DFT results

Compound, Functional, Nearest surface Cu distance from adsorbate C [Å], C–O bond length in the adsorbate [Å], O–H bond length in the adsorbate [Å]
COH/Cu(111) adsorption system, rev-vdW-DF2, 1.91, 1.33, 0.98